First-principles data

| compound | system | functional | remark | result |
|---|---|---|---|---|
| Si(100)-(2×1), with one H on each dimer atom | tricarbonyl(cycloheptatriene)molybdenum adsorbed, 1.18 nm² cell, gas at 10 Pa | transition-state theory on rev-vdW-DF2//r2SCAN+rVV10 | not checked against measurements | log10 of the equilibrium fractional coverage by the intact molecule, ignoring reactions (250 °C) -9.7 |
| amorphous Al<sub>2</sub>O<sub>3</sub> surface with OH at an areal density of 7.2 nm⁻² | O atom (in a molecule with no bond to the surface; bonded to C; accepting an H bond from O) of intact adsorbed CF3COOH, surface coverage 0.90 nm⁻² | HSE06 ΔSCF on r2SCAN+rVV10 geometries | not checked against measurements; one small patch, and a learned potential made the glass; the surface is metastable, as it has a lower form; at best metastable, as a reacted form is lower | core-level O 1s binding-energy shift (relative to O bonded to C in gaseous CF3COOH) -1.78 eV |
| gas-phase reaction Zr(NMe2)3(NEt2) → ZrH(NMe2)3 + EtN=CHMe | - | transition-state theory on r2SCAN-D4//PBE0-D3(BJ) | not checked against measurements; the saddle lies below the separated products | log10 of the high-pressure rate constant in s⁻¹ (200 °C) -4.4; log10 of the high-pressure rate constant in s⁻¹ (300 °C) -1.4; log10 of the high-pressure rate constant in s⁻¹ (400 °C) 0.8 |
| gas-phase reaction Pd(thd)2 → Pd(thd) + thd | thd: 2,2,6,6-tetramethyl-3,5-heptanedionato | ωB97M-V//PBE0-D3(BJ) | not checked against measurements | bond dissociation enthalpy at 298 K 341.7 kJ/mol; Gibbs energy of reaction at 298 K and 1 bar 265 kJ/mol; Gibbs energy of reaction at 500 K and 1 bar 210 kJ/mol; Gibbs energy of reaction at 700 K and 1 bar 157 kJ/mol |
| pseudomorphic Nb overlayer on Au(111) | - | r2SCAN+rVV10 | - | lower principal misfit strain (positive if stretched) (against its own bcc (110)) -12.0 %; higher principal misfit strain (positive if stretched) (against its own bcc (110)) 7.8 %; biaxial misfit strain (positive if stretched) (against fcc (111) at the same volume per atom) -1.2 % |
| the aqueous equilibrium [MoO3(OH)]⁻ + H4SiO4 ⇌ [MoO3(H3SiO4)]⁻ + H2O | ligand, in any protonation state: silicate | r2SCAN-D4/SMD//B3LYP-D4 with no outer waters | not checked against measurements, and ωB97M-V/SMD's mean absolute error on binding constants is 8.1 log units | log10 of the equilibrium constant at 25 °C 0.7 |
| gaseous c-C4H3F5 | name: 1,1,2,2,3-pentafluorocyclobutane | binary-encounter-Bethe (BEB) theory on Hartree-Fock orbitals with an ωB97M-V threshold | not checked against measurements | electron energy at the peak of the ionization cross section 112 eV |
| electron-induced cleavage of a free HfF<sub>4</sub>(AsH<sub>3</sub>) molecule into neutral HfF<sub>4</sub>, the AsH<sub>3</sub>⁺ fragment ion and 2 outgoing electrons | - | ωB97M-V//ωB97X-D3(BJ) | not checked against measurements | thermochemical threshold energy at 0 K 10.02 eV |
| gaseous AlMe2(OMe) | name: methoxodimethylaluminium | binary-encounter-Bethe (BEB) theory on Hartree-Fock orbitals with an ωB97M-V threshold | not checked against measurements | peak total electron-impact ionization cross section 13.1 Å²; electron energy at the peak of the ionization cross section 74 eV |
| adsorbed GaCl<sub>3</sub> on the hydroxylated (-111) surface of monoclinic ZrO<sub>2</sub>, with 4.5 bridging OH groups per nm² | coverage 0.75 × 10¹⁴ cm⁻², molecular state | HSE06-D3//r2SCAN+rVV10 | not checked against measurements; counts from the monomer, though the vapour can be largely dimers; a bond of the surface opens | adsorption energy (negative if bound) -3.18 eV |
| InGaZnO<sub>4</sub> in a low-density amorphous state at 4.75 g/cm³ | O atom (of a hydroxyl; neighbours Ga at 1.89 Å (which has 4 O), In at 2.17 Å (5 O); H at 0.977 Å; 0.98 Å from the defect) at interstitial H (charge +1; as a hydroxyl; nearest metals Ga at 2.5 Å, Ga at 2.7 Å, In at 2.8 Å, Ga at 3.3 Å and Ga at 3.9 Å) | r2SCAN | such values missed their lab check; a learned potential made the glass; includes a lasting rearrangement of the glass; the sign means little, as η is near 1 | quadrupole coupling C_Q of ¹⁷O -5.74 MHz; field-gradient asymmetry η 0.97 |
| gaseous AlF3(py) | name: trifluoro(pyridine)aluminium | ωB97M-V//ωB97X-D3(BJ) | - | C 2p share of the orbital emptied by vertical ionization 97 %; root-mean-square radius of the orbital emptied by vertical ionization 1.7 Å |
| the gas-phase dissociation SiH2(NEt2)⁺ → SiH(NEt2)⁺ + H | - | ωB97M-V//ωB97X-D3(BJ) | not checked against measurements | dissociation energy at 0 K 3.85 eV |
| oxygen vacancy (V_O) in the vicinity of the Al<sub>2</sub>O<sub>3</sub>/Ge(001) interface | Ge(001)/a-Al<sub>2</sub>O<sub>3</sub>, lower interface (#2), 3.4 Å into the Al<sub>2</sub>O<sub>3</sub>, bonded to 3 Al | HSE06 | one site in one model; this method missed its lab check | isotropic Al-27 hyperfine coupling of the atom with the most spin (charge state +1) 592.9 MHz |
| the gas-phase oxidative addition RhCl(PF3) + SiH2Cl2 → Rh(SiH2Cl)Cl2(PF3) | - | r2SCAN-D4//ωB97X-D3(BJ) | the same calculation in ωB97M-V missed its lab check on transition metals' reaction enthalpies | reaction enthalpy at 298 K -139.7 kJ/mol |
| W(NtBu)2(NMe2)2 adsorbed on hydroxylated anatase TiO2(001), with 4.7 terminal OH per nm² | coverage 0.39 per nm², intact | r2SCAN+rVV10 | not checked against measurements; the real surface's reconstruction is left out | adsorption energy (negative if bound) -1.83 eV |